Calculated properties

low-density amorphous InGaZnO₄ (5.53 g/cm³), O atom (neighbours In at 2.09 Å (which has 6 O), In at 2.09 Å (6 O), In at 2.16 Å (6 O)), melt-quench model no. 3, without defects by r²SCAN (remark: not checked against measurements; a learned potential made the glass) => initial-state contribution to the O 1s binding energy shift from the average over O atoms in the defect-free film -0.41 eV